| formula | space group | case | functional | remark | surface energy per unit area [J/m^2] |
|---|---|---|---|---|---|
| (11-20)-oriented hexagonal UHg2 surface | P6/mmm | 10.1 Å thick layer | r2SCAN | doubtful: it includes the strain energy of another functional's geometry | 0.90 |
| (11-20)-oriented rhombohedral CoNiCu2 surface | R3m | 7.4 Å thick layer | HISS | doubtful: it includes the strain energy of another functional's geometry | 1.50 |
| (11-20)-oriented trigonal CsYCdBr6 surface | P312 | 3.6 Å thick layer | SOGGA | doubtful: it includes the strain energy of another functional's geometry | 0.15 |
| (010)-oriented orthorhombic ScIn2N3 surface | Immm | 11.6 Å thick layer | PET-OMat-S (machine-learned potential) | - | 0.74 |
| (100)-oriented tetragonal TaCoNi2 surface | I-4m2 | 9.1 Å thick layer | EAM (force field) | - | 2.15 |
| (100)-oriented orthorhombic BaSrAu4 surface | Immm | 4.7 Å thick layer | HSE06 | doubtful: it includes the strain energy of another functional's geometry | 0.62 |
| (010)-oriented orthorhombic TiAl surface | Pmma | 9.7 Å thick layer | PBEsol | - | 1.72 |
| Ti2Rh3Cu | P-3m1 | (10-10) surface, 3.7 Å film | rev-vdW-DF2 | doubtful: it includes the strain energy of another functional's geometry | 2.48 |
| (010)-oriented orthorhombic Cs2TlAs surface | Amm2 | 5.6 Å thick layer | PBEsol | - | 0.17 |
| (010)-oriented orthorhombic MgHg4SeTe4 surface | Imm2 | 6.8 Å thick layer | r2SCAN | - | 0.23 |
| MgIrP | Pnma | (100) surface, 9.5 Å film | PET-OMat-S (machine-learned potential) | - | 1.16 |
| (100)-oriented orthorhombic KAu3Sn3 surface | Pmmn | 11.6 Å thick layer | HSE06 | doubtful: it includes the strain energy of another functional's geometry | 0.46 |
| Ag5Sn | Cmmm | (100) surface, 8.4 Å film | HSE06 | doubtful: it includes the strain energy of another functional's geometry | 0.79 |
| (100)-oriented monoclinic Ta6Nb surface | C2/m | 10.3 Å thick layer | PBEsol | - | 2.83 |
| (11-20)-oriented trigonal RhPd surface | P3m1 | 5.4 Å thick layer | PET-OMat-S (machine-learned potential) | - | 1.90 |
| (110)-oriented tetragonal Pt5Pd3 surface | P4/mmm | 9.8 Å thick layer | MACE-MPA-0 (machine-learned potential) | - | 1.95 |
| (110)-oriented tetragonal Ta2MnFe surface | P4/mmm | 8.6 Å thick layer | PBEsol | - | 2.82 |
| D024 TiPt3 | P63/mmc | (0001) surface, 15.7 Å film | HSE06 | doubtful: it includes the strain energy of another functional's geometry | 2.06 |
| (100)-oriented tetragonal BeHg3S4 surface | I-42m | 11.2 Å thick layer | r2SCAN | - | 0.54 |
| (001)-oriented orthorhombic PdNi2B surface | Cmcm | 13.3 Å thick layer | PBEsol | - | 2.36 |
| (100)-oriented orthorhombic BaLaNO surface | Pca2_1 | 11.1 Å thick layer | PBEsol | - | 0.63 |
| (11-20)-oriented trigonal CoPdNi4 surface | P3m1 | 5.1 Å thick layer | HSE06 | doubtful: it includes the strain energy of another functional's geometry | 1.51 |
| (010)-oriented orthorhombic PbN3Br surface | Pnma | 6.3 Å thick layer | HISS | doubtful: it includes the strain energy of another functional's geometry | 0.19 |
| In4GaP5 | I-4m2 | (100) surface, 4.1 Å film | HSEsol | doubtful: it includes the strain energy of another functional's geometry | 0.62 |